DFT results

the reaction [Y(H2O)8]³⁺ + NH2OH ⇌ [Y(NH2OH)(H2O)7]³⁺ + H2O in aqueous solution (ligand, in any protonation state: hydroxylamine) was studied in ωB97M-V/SMD//B3LYP-D4 with no outer waters (remark: this method missed its lab check; the method's mean absolute error on like measurements is 8.1 log units), where its log10 of the binding constant at 25 °C equals 0.1 and its standard Gibbs energy of reaction at 25 °C equals -0.8 kJ/mol.
Within r2SCAN-D4/SMD//B3LYP-D4 with 12 explicit outer waters, aqueous complex formation ([Hg(NH3)5]^2+ + NH3 = [Hg(NH3)6]^2+) (remark: the same calculation in ωB97M-V/SMD missed its lab check; the method's mean absolute error on like measurements is 1.9 log units) is found to have a log10 of the binding constant at 25 °C of -1.9.
the aqueous equilibrium [In(H2O)6]³⁺ + C2O4²⁻ ⇌ [In(C2O4)(H2O)4]⁺ + 2 H2O (ligand, in any protonation state: oxalate) was studied in ωB97M-V/SMD//B3LYP-D4 with 12 explicit outer waters (remark: this method missed its lab check; the method's mean absolute error on like measurements is 1.8 log units), where its log10 of the binding constant at 25 °C equals 10.5 and its standard Gibbs energy of reaction at 25 °C equals -59.8 kJ/mol.
complex formation in aqueous solution according to [Cu(H2O)4]⁺ + C4H13N3 ⇄ [Cu(C4H13N3)(H2O)]⁺ + 3 H2O (ligand, in any protonation state: diethylenetriamine) was studied in r2SCAN-D4/SMD//B3LYP-D4 with no outer waters (remark: the same calculation in ωB97M-V/SMD missed its lab check; the method's mean absolute error on like measurements is 8.8 log units), where its log10 of the binding constant at 25 °C equals 18.7.
Within r2SCAN-D4/SMD//B3LYP-D4 with 12 explicit outer waters, the aqueous equilibrium [In(H2O)6]³⁺ + C9H6NO⁻ ⇌ [In(C9H6NO)(H2O)4]²⁺ + 2 H2O (ligand, in any protonation state: 8-hydroxyquinolinate) (remark: the same calculation in ωB97M-V/SMD missed its lab check; the method's mean absolute error on like measurements is 1.9 log units) is found to have a log10 of the binding constant at 25 °C of 14.3.
Within ωB97M-V/SMD//B3LYP-D4 with 12 explicit outer waters plus a DLPNO-CCSD(T) correction found without them, complex formation in aqueous solution according to [Cu(H2O)4]⁺ + C2H3N3 ⇄ [Cu(C2H3N3)(H2O)2]⁺ + 2 H2O (ligand, in any protonation state: 1,2,4-triazole) (remark: the same calculation in ωB97M-V/SMD missed its lab check; the method's mean absolute error on like measurements is 2.3 log units; a structure keeps a stray imaginary mode) is found to have a log10 of the binding constant at 25 °C of 6.6.
the reaction [Fe(H2O)6]²⁺ + NH2OH ⇌ [Fe(NH2OH)(H2O)5]²⁺ + H2O in aqueous solution (ligand, in any protonation state: hydroxylamine) was studied in ωB97M-V/C-PCM//B3LYP-D4 with no outer waters (remark: the same calculation in ωB97M-V/SMD missed its lab check), where its log10 of the binding constant at 25 °C equals 1.2.
Within ωB97M-V/SMD//B3LYP-D4 with 12 explicit outer waters plus a DLPNO-CCSD(T) correction found without them, the aqueous-phase ligand substitution [Zn(H2O)6]²⁺ + C4H5NO4²⁻ → [Zn(C4H5NO4)(H2O)3] + 3 H2O (ligand, in any protonation state: L-aspartate) (remark: the same calculation in ωB97M-V/SMD missed its lab check; the method's mean absolute error on like measurements is 2.3 log units) is found to have a log10 of the binding constant at 25 °C of 11.3.
the reaction [Y(H2O)8]³⁺ + NH3 ⇌ [Y(NH3)(H2O)7]³⁺ + H2O in aqueous solution was studied in DLPNO-CCSD(T)/CBS//B3LYP-D4 plus ωB97M-V/SMD solvation with no outer waters (remark: the same calculation in ωB97M-V/SMD missed its lab check; the method's mean absolute error on like measurements is 9.5 log units), where its log10 of the binding constant at 25 °C equals 1.6.
Within ωB97M-V/C-PCM//B3LYP-D4 with no outer waters, the reaction [Ca(H2O)9]²⁺ + Cl⁻ ⇌ [CaCl(H2O)6]⁺ + 3 H2O in aqueous solution (remark: the same calculation in ωB97M-V/SMD missed its lab check) is found to have a log10 of the binding constant at 25 °C of 3.1.
Within ωB97M-V/C-PCM//B3LYP-D4 with no outer waters, the aqueous equilibrium [La(HO2)(H2O)7]²⁺ + HO2⁻ ⇌ [La(HO2)2(H2O)5]⁺ + 2 H2O (ligand, in any protonation state: peroxide) (remark: the same calculation in ωB97M-V/SMD missed its lab check) is found to have a log10 of the binding constant at 25 °C of 13.8.
Within PBE0-D3(BJ)/SMD//B3LYP-D4 with no outer waters, the reaction [AlF(H2O)5]²⁺(aq) + F⁻(aq) ⇌ [AlF2(H2O)4]⁺(aq) + H2O (remark: the same calculation in ωB97M-V/SMD missed its lab check; the method's mean absolute error on like measurements is 8.8 log units) is found to have a log10 of the binding constant at 25 °C of 23.7.
Within ωB97M-V/C-PCM//B3LYP-D4 with no outer waters, the displacement of 3 H2O from aqueous [Ga(H2O)6]³⁺ by one C7H3NO4²⁻ ion to form [Ga(C7H3NO4)(H2O)3]⁺ (ligand, in any protonation state: dipicolinate) (remark: the same calculation in ωB97M-V/SMD missed its lab check) is found to have a log10 of the binding constant at 25 °C of 44.2.
the aqueous equilibrium [Ga(H2O)6]³⁺ + C7H5O2⁻ ⇌ [Ga(C7H5O2)(H2O)5]²⁺ + H2O (ligand, in any protonation state: benzoate) was studied in PBE0-D3(BJ)/SMD//B3LYP-D4 with 12 explicit outer waters (remark: the same calculation in ωB97M-V/SMD missed its lab check; the method's mean absolute error on like measurements is 2.2 log units), where its log10 of the binding constant at 25 °C equals 7.4.
Within ωB97M-V/SMD//B3LYP-D4 with 12 explicit outer waters, the reaction [Zn(H2O)6]²⁺ + C2H7NO ⇌ [Zn(C2H7NO)(H2O)4]²⁺ + 2 H2O in aqueous solution (ligand, in any protonation state: ethanolamine) (remark: this method missed its lab check; the method's mean absolute error on like measurements is 1.8 log units) is found to have a log10 of the binding constant at 25 °C of 5.8 and a standard Gibbs energy of reaction at 25 °C of -33.1 kJ/mol.
Within PBE0-D3(BJ)/SMD//B3LYP-D4 with no outer waters, ligand substitution in aqueous medium according to [La(HO2)2(H2O)5]⁺ + HO2⁻ → [La(HO2)3(H2O)3] + 2 H2O (ligand, in any protonation state: peroxide) (remark: the same calculation in ωB97M-V/SMD missed its lab check; the method's mean absolute error on like measurements is 8.8 log units) is found to have a log10 of the binding constant at 25 °C of 8.8.
the reaction [Ag(H2O)5]⁺ + I⁻ ⇌ [AgI(H2O)] + 4 H2O in aqueous solution was studied in ωB97M-V/C-PCM//B3LYP-D4 with no outer waters (remark: the same calculation in ωB97M-V/SMD missed its lab check; a structure keeps a stray imaginary mode), where its log10 of the binding constant at 25 °C equals 9.2.
Within ωB97M-V/C-PCM//B3LYP-D4 with no outer waters, the anation of [Ru(H2O)6]³⁺ by C2F3O2⁻ in aqueous medium to yield [Ru(C2F3O2)(H2O)5]²⁺ and H2O (ligand, in any protonation state: trifluoroacetate) (remark: the same calculation in ωB97M-V/SMD missed its lab check) is found to have a log10 of the binding constant at 25 °C of 16.0.
aqueous complex formation ([Zn(H2O)6]^2+ + HS^- = [Zn(HS)(H2O)4]^+ + 2 H2O) (ligand, in any protonation state: sulfide) was studied in PBE0-D3(BJ)/SMD//B3LYP-D4 with 12 explicit outer waters (remark: the same calculation in ωB97M-V/SMD missed its lab check; the method's mean absolute error on like measurements is 2.2 log units), where its log10 of the binding constant at 25 °C equals 7.6.
Within DLPNO-CCSD(T)/CBS//B3LYP-D4 plus ωB97M-V/SMD solvation with no outer waters, the reaction [Ga(H2O)6]³⁺ + NH3 ⇌ [Ga(NH3)(H2O)5]³⁺ + H2O in aqueous solution (remark: the same calculation in ωB97M-V/SMD missed its lab check; the method's mean absolute error on like measurements is 9.5 log units) is found to have a log10 of the binding constant at 25 °C of 8.1.
the reaction [Cr(NH3)3(H2O)3]³⁺ + NH3 ⇌ [Cr(NH3)4(H2O)2]³⁺ + H2O in aqueous solution was studied in r2SCAN-D4/SMD//B3LYP-D4 with no outer waters (remark: the same calculation in ωB97M-V/SMD missed its lab check; the method's mean absolute error on like measurements is 8.8 log units), where its log10 of the binding constant at 25 °C equals 6.5.
the reaction [TiF2(H2O)4]²⁺(aq) + F⁻(aq) ⇌ [TiF3(H2O)3]⁺(aq) + H2O was studied in r2SCAN-D4/SMD//B3LYP-D4 with no outer waters (remark: the same calculation in ωB97M-V/SMD missed its lab check; the method's mean absolute error on like measurements is 8.8 log units), where its log10 of the binding constant at 25 °C equals 32.8.
Within ωB97M-V/SMD//B3LYP-D4 with no outer waters, the anation of [Ga(H2O)6]³⁺ by HO2⁻ in aqueous medium to yield [Ga(HO2)(H2O)5]²⁺ and H2O (ligand, in any protonation state: peroxide) (remark: this method missed its lab check; the method's mean absolute error on like measurements is 8.1 log units) is found to have a log10 of the binding constant at 25 °C of 20.5 and a standard Gibbs energy of reaction at 25 °C of -117.2 kJ/mol.
Within PBE0-D3(BJ)/SMD//B3LYP-D4 with 12 explicit outer waters, the aqueous equilibrium [AlF4(H2O)2]⁻ + F⁻ ⇌ [AlF5(H2O)]²⁻ + H2O (remark: the same calculation in ωB97M-V/SMD missed its lab check; the method's mean absolute error on like measurements is 2.2 log units) is found to have a log10 of the binding constant at 25 °C of -2.7.